Simulation summary

r2SCAN+rVV10 run on Sr3InAs3 [Pnma] finished: nearest-neighbour In–As distance = 2.69 Å, nearest-neighbour Sr–As distance = 3.08 Å
r2SCAN+rVV10 run on CsAlCl4 [Pnma] finished: nearest-neighbour Al–Cl distance = 2.14 Å, nearest-neighbour Cs–Cl distance = 3.52 Å